Computed values

r²SCAN predicts that rhombohedral LaRhTe (lanthanum rhodium telluride) (space group R3m) has a mean atomic volume of 25.1 A^3/atom.
r2SCAN+rVV10 predicts that ReP2H8Br6 (space group Fm-3m) has a largest atom-resolved magnetic moment of 1.98 μ_B, a μ_0M_s of 0.00 T and an energy change from FM to the most stable non-FM ordering of -7 meV per magnetic atom.
an optimally tuned hybrid (PBE-based) predicts that monoclinic ordered CaSe0.25S0.75 (space group P2/c) has a SR exact-exchange weight from optimal tuning of 36.9 % and a mean-square spread of the Wannier orbital chosen for optimal tuning of 2.09 Å².
r2SCAN+rVV10 predicts that tetragonal Rb2PdSe6 (rubidium palladium selenide) (space group P-4) has a magnetic moment per atom of 0.00 μB/atom.
HSE gives orthorhombic BaMgHgAs2 (barium magnesium mercury arsenide) (space group Pnma) a calculated energy band gap of 1.02 eV.
r²SCAN gives alpha-eucryptite (LiAlSiO4) (space group R3) a magnetic moment per atom of 0.00 μB/atom.
r2SCAN+U gives Rb2FeGaO4 (space group Pc) a largest atom-resolved magnetic moment of 3.77 μ_B, a μ_0M_s of 0.00 T and an energy change from FM to the most stable non-FM ordering of -10 meV per magnetic atom.
GGA-PBE predicts that scheelite yttrium lithium fluoride has a formation energy per atom of -3.76 eV atom⁻¹.
r2SCAN+U gives Ga2Cr3O8 (space group C2/m) (remark: the magnetic order is undecided) a magnetic moment per atom of 0.62 μB/atom.
r²SCAN predicts that rhombohedral Zr2HgS (zirconium mercury sulfide) (space group R-3m) has a magnetic moment per atom of 0.00 μB/atom.
HSE predicts that tetragonal Hg1 Rb2 Si1 Te4 (space group I-42m) has a formation energy per atom of -0.64 eV atom⁻¹.
a study of an altermagnet's splitting in HSE06 (with r2SCAN+U+rVV10's k-mesh correction) gives Ni(OH)2 (space group Pmn21) (remark: from a coarse k-mesh) an average altermagnetic spin splitting (HSE06) of 0.075 eV.
HSE predicts that tetragonal RbAuO (rubidium gold oxide) (space group I4/mmm) has a formation energy per atom of -0.80 eV atom⁻¹.
r2SCAN+rVV10 predicts that hexagonal Li-Sr-Bi compound LiSrBi (space group P63/mmc) has a calculated energy band gap of 1.00 eV.
r2SCAN+U predicts that tetragonal CsMnCrF6 (cesium manganese chromium fluoride) (space group P4122) has a largest atom-resolved magnetic moment of 4.17 μ_B, a μ_0M_s of 0.00 T and an energy change from FM to the most stable non-FM ordering of -4 meV per magnetic atom.
GGA-PBE gives rhombohedral aluminum antimonide (AlSb) (space group R-3m) a magnetic moment per atom of 0.00 μB/atom.
r2SCANh predicts that monoclinic Cd2 Mg1 O6 (space group C2/m) has a mean atomic volume of 11.9 A^3/atom.
PBEsol+U+V (U and V by linear response) predicts that cubic Rb2LiFeF6 (rubidium lithium iron fluoride) (space group Fm-3m) (element: Fe) has a largest magnetic moment on any atom calculated with PBEsol+U+V of 3.94 μ_B.
GGA-PBE predicts that tetragonal Mn-Ir-Pd compound Mn3IrPd2 (space group P4/mmm) has a mean atomic volume of 14.2 A^3/atom.
r²SCAN gives monoclinic Pa2VO6 (protactinium vanadium oxide) (space group C2/c) a V_avg (vs. Li, lower cutoff 0.05 V) of 0.32 V, a capacity for lithium uptake on discharge to 0.05 V of 528 mAh/g and a volumetric change when discharged against lithium to a 0.05 V cut-off of 84 %.
GGA-PBE gives tetragonal As2 O1 Sr4 (space group I4/mmm) a magnetic moment per atom of 0.00 μB/atom.
r²SCAN predicts that rhombohedral Ba1 O8 Sc2 Si2 (space group R-3) has a density ρ of 3.95 g/cm^3, an energy relative to competing phases of 107 meV per atom and an energy of cohesion of 6.59 eV atom⁻¹.
r2SCAN+rVV10 gives 2H-WSeS (space group P63mc) a density ρ of 8.45 g/cm^3, an energy relative to competing phases of 7 meV per atom and an energy of cohesion of 5.46 eV atom⁻¹.
r²SCAN predicts that Co2BeB2 (space group P4/mbm) has a largest atom-resolved magnetic moment of 0.86 μ_B, a μ_0M_s of 0.55 T, an absolute DOS spin polarization at EF of 35 % and an energy change from FM to the most stable non-FM ordering of 4 meV per magnetic atom.